First-principles data

Task: estimate the r2SCAN result for interstitial Ni in HfO2 (Pca21) (remark: a lower state may be missing).
Answer: Ni local moment for q = +3 (PAW sphere) 0.79 μB, Ni local moment for q = +2 (PAW sphere) 1.50 μB and Ni local moment for q = +1 (PAW sphere) 0.86 μB